Calculated properties

[DD-PBE0 on HSE06 geometries] α-Al2O3, F-Zn pair (FO–ZnAl), charge +1, spin 1/2, about C1 symmetry, nucleus: F with 2 Al at 1.89 to 1.96 Å, part of the defect, 2.72 Å from the atom with the most spin: isotropic part of the fluorine-19 hyperfine coupling = -13.5 MHz, ¹⁹F dipolar hyperfine coupling T (A∥ = A_iso + 2T) = 2.28 MHz, atomic spin population (Voronoi partitioning) = -0.002 electrons
[HSE] m-HfO2, F-Sc pair (FO–ScHf), charge +1, spin 1/2, on the O site with 3 Hf at a mean 2.08 Å, about C1 symmetry, nucleus: F with 2 Hf at 2.15 to 2.27 Å and 1 Sc at 2.19 Å, part of the defect, 2.78 Å from the atom with the most spin (remark: in a test radical the isotropic part was over 25% off the all-electron value): isotropic part of the fluorine-19 hyperfine coupling = 11.7 MHz, ¹⁹F dipolar hyperfine coupling T (A∥ = A_iso + 2T) = 14.1 MHz